At the PET-OMAD-S (machine-learned potential) level, ordered Hf0.5Zr0.5O2 in P-4m2 (-1% uniaxial strain along [100]) shows a V/N of 10.9 Å³/atom.
According to PBE, Ta2VRu3B3 in Pmma has a V/N of 11.8 Å³/atom.
At the GFN1-xTB (tight binding) level, Al1 As2 Ga2 P1 in I-4m2 (+3% biaxial strain in the (001) plane) shows a V/N of 23.3 Å³/atom.
At the PBE level, Ge1 Mg1 N4 Sn2 in C2 shows a V/N of 15.2 Å³/atom.